r2SCAN gives an In atom (bonded to 6 O at 2.12 to 2.28 Å) in amorphous InGaZnO4 (defect-free, quenched sample 5) (remark: such values missed their lab check, which had only other elements; a learned potential made the glass) a C_Q(¹¹⁵In) of 145 MHz and an electric field gradient asymmetry parameter of 0.17.
HSE06 on r2SCAN geometries predicts that an In atom (neighbours O at 2.16, 2.16, 2.16, 2.18, 2.27 and 2.38 Å; nearest metal Ga at 2.97 Å; 2.6 Å from the defect) at interstitial H (charge +1; as a hydroxyl; nearest metals In at 2.6 Å, In at 2.7 Å, Zn at 2.7 Å, Zn at 2.8 Å and Zn at 3.0 Å) in a-InGaZnO (In:Ga:Zn = 2:1:2) (remark: such values missed their lab check, which had only other elements; a learned potential made the glass) has a C_Q(¹¹⁵In) of -142 MHz and an electric field gradient asymmetry parameter of 0.74.
r2SCAN gives an In atom (bonded to 5 O at 2.09 to 2.18 Å) in a-InGaZnO (In:Ga:Zn = 5:1:3) (undefected host, quenched structure no. 1) (remark: such values missed their lab check, which had only other elements; a learned potential made the glass) a C_Q(¹¹⁵In) of 289 MHz and an electric field gradient asymmetry parameter of 0.36.
r2SCAN predicts that an In atom (bonded to 5 O; 3.63 Å from the defect) at interstitial H (charge -1; as a hydroxyl; nearest metals Ga at 2.5 Å, Zn at 2.8 Å, In at 2.9 Å, Ga at 3.0 Å and Zn at 3.3 Å) in a-InGaZnO (In:Ga:Zn = 1:1:2) (remark: such values missed their lab check, which had only other elements; a learned potential made the glass; metals trap two of the electrons, and in HSE06 such forms are almost never as stable as charge +1; includes a lasting rearrangement of the glass) has a C_Q(¹¹⁵In) of 369 MHz and an electric field gradient asymmetry parameter of 0.33.
LAK on r2SCAN geometries gives an In atom (bonded to 5 O; 3.32 Å from the defect) at interstitial H (charge +1; as a hydroxyl; nearest metals In at 2.7 Å, Ga at 2.7 Å, In at 2.7 Å, In at 2.8 Å and In at 2.9 Å) in amorphous In-Ga-Zn oxide (In:Ga:Zn = 4:1:1) (remark: such values missed their lab check, which had only other elements; a learned potential made the glass) a C_Q(¹¹⁵In) of -329 MHz.
LAK on r2SCAN geometries gives an In atom (bonded to 5 O and 1 H; to 5 O without the defect; 2.32 Å from the defect) at interstitial H (charge -1; as H on metal; nearest metals Ga at 1.5 Å, In at 2.3 Å, Zn at 2.5 Å, Zn at 2.5 Å and Zn at 3.1 Å) in a-InGaZnO (In:Ga:Zn = 1:1:4) (remark: such values missed their lab check, which had only other elements; a learned potential made the glass; usually not the lowest form at this charge; includes a lasting rearrangement of the glass) a C_Q(¹¹⁵In) of -140 MHz.
LAK on r2SCAN geometries predicts that an In atom (bonded to 6 O; 2.74 Å from the defect) at interstitial H (charge -1; as a hydroxyl; nearest metals In at 2.6 Å, In at 2.7 Å, In at 2.9 Å, In at 2.9 Å and Ga at 3.2 Å) in a-InGaZnO (In:Ga:Zn = 3:2:1) (remark: such values missed their lab check, which had only other elements; a learned potential made the glass; it may ionize in a larger cell; metals trap two of the electrons, and in HSE06 such forms are almost never as stable as charge +1; the sign means little, as η is near 1) has a C_Q(¹¹⁵In) of 81 MHz.
HSE06 on r2SCAN geometries gives an In atom (bonded to 6 O; 3.89 Å from the defect) at interstitial H (charge -1; as H on metal; nearest metals Zn at 1.6 Å, Ga at 1.8 Å, In at 3.1 Å, Ga at 3.2 Å and Ga at 3.2 Å) in a-InGaZnO (In:Ga:Zn = 1:2:1) (remark: such values missed their lab check, which had only other elements; a learned potential made the glass; usually not the lowest form at this charge; the sign means little, as η is near 1) a C_Q(¹¹⁵In) of 185 MHz.
LAK on r2SCAN geometries gives an In atom (bonded to 6 O; 3.70 Å from the defect) at an O vacancy holding one H (charge +1; as H on metal; the missing O was bonded to 4 In; nearest metals In at 1.8 Å, In at 2.6 Å, In at 2.6 Å, In at 3.6 Å and In at 3.6 Å) in am-In2O3 (remark: such values missed their lab check, which had only other elements; a learned potential made the glass; includes a lasting rearrangement of the glass) a C_Q(¹¹⁵In) of 237 MHz.
LAK on r2SCAN geometries gives an In atom (neighbours O at 2.08, 2.16, 2.16 and 2.29 Å; H at 1.79 Å; nearest metal In at 2.99 Å; 1.79 Å from the defect) at interstitial H (charge -1; as H on metal; nearest metals In at 1.8 Å, In at 2.1 Å, Zn at 2.6 Å, Ga at 3.1 Å and In at 3.2 Å) in a-InGaZnO (In:Ga:Zn = 3:1:2) (remark: such values missed their lab check, which had only other elements; a learned potential made the glass; usually not the lowest form at this charge) a C_Q(¹¹⁵In) of -204 MHz and an electric field gradient asymmetry parameter of 0.55.
HSE06 on r2SCAN geometries predicts that an In atom (with a share of the trapped electrons; neighbours O at 2.13, 2.15, 2.16 and 2.37 Å; nearest metal Zn at 2.78 Å; 2.76 Å from the defect) at an O vacancy holding one H (charge -1; as H on metal; the missing O was bonded to 2 In and 2 Zn; nearest metals In at 2.1 Å, Zn at 2.2 Å, Zn at 2.3 Å, In at 2.4 Å and In at 2.8 Å) in a-InGaZnO (In:Ga:Zn = 4:2:3) (remark: such values missed their lab check, which had only other elements; a learned potential made the glass; it may ionize in a larger cell; metals trap two of the electrons, and in HSE06 such forms are almost never as stable as charge +1) has a C_Q(¹¹⁵In) of 313 MHz and an electric field gradient asymmetry parameter of 0.43.
HSE06 on r2SCAN geometries predicts that an In atom (bonded to 5 O; 3.03 Å from the defect) at interstitial H (charge +1; as a hydroxyl; nearest metals In at 2.6 Å, In at 2.7 Å, In at 2.8 Å, Ga at 2.8 Å and In at 3.0 Å) in a-InGaZnO (In:Ga:Zn = 3:1:1) (remark: such values missed their lab check, which had only other elements; a learned potential made the glass) has a C_Q(¹¹⁵In) of -197 MHz.